At the r²SCAN+rVV10 level, pristine rutile GeO2(110) after adsorption of 8.4 HCl/nm² (1.07 nm² cell) (remark: sensitive to the slab's thickness) shows a mean net atomic charge (Bader) before modification, surface O that gains 1 added H neighbors of -1.23 e, a Q_Bader (mean, after modification) of surface O bonded to 1 added H of -1.27 e, a starting mean length of the surviving O–Ge back bonds at surface O to which 1 added H will be bonded of 1.787 angstrom and a mean bond distance from surface O carrying 1 added H to its back-bonded Ge neighbors, intact bonds, after modification of 1.891 angstrom. According to r²SCAN+rVV10, initially bare diamond(100), with symmetric dimers (2×1), after adsorbing 7.9 HCl per nm² (1.01 nm² cell) (remark: r2SCAN+rVV10's magnetism here may be an artefact) has a mean net atomic charge (Bader) before modification, surface C that gains 1 added Cl neighbors of -0.04 e, a Q_Bader (mean, after modification) of surface C bonded to 1 added Cl of 0.12 e, an average backbond length to C before the modification for surface C bound to 1 of the added Cl (intact backbonds only) of 1.469 angstrom and a post-modification average C–C back-bond distance (unbroken bonds) at surface C sites with 1 added Cl of 1.566 angstrom.